Computed values

formula; system; functional; remark; turning-point distance for a collision energy of 1000 eV [Å]; turning-point distance for a collision energy of 3000 eV [Å]
an isolated pair of neutral La and Ir atoms; lowest electronic state found, head-on collision, by centre-of-mass energy; scalar-relativistic r²SCAN; not checked against measurements; 0.769; 0.569